| crystal | space group | case | functional | result |
|---|---|---|---|---|
| ScBP₂ | P3̄m1, trigonal | P = 7.5 GPa | r2SCAN | lattice parameter a 3.232 Å; c-axis lattice parameter 12.59 Å; density 3.434 g cm⁻³; average nearest-neighbor distance 2.210 Å; d_min(B–first shell) 1.957 Å; distance from B to its farthest first-shell neighbor 1.957 Å |
| HfSiC₂ | P6₃mc, hexagonal | - | r2SCAN | atomic volume 13 Å3/atom |
| BiNa₆As | P4/mmm, tetragonal | - | LDA | atomic volume 23 Å3/atom |
| Ge₂SbScSe₅ | - | atomically thin sheet, strained +2% along both in-plane axes | HSE06 | calculated minimum direct band gap 0.937 eV |
| ZrHf₂C₃ | I4/mmm, tetragonal | - | r2SCAN | density of states within about 0.2 eV of the Fermi energy 0.116 states/eV per atom |
| TiScLa₂O₆ | P4/mmm, tetragonal | P = 8 GPa | PBE | calculated VBM–CBM gap 0.0 eV |
| Ru₃Co | R3̄m, rhombohedral | - | MACE-MPA-0 (machine-learned potential) | atomic volume 13 Å3/atom |
| ReMoS₄ | - | atomically thin sheet | PW91 | density of states within about 0.2 eV of the Fermi energy 0.551 states/eV per atom |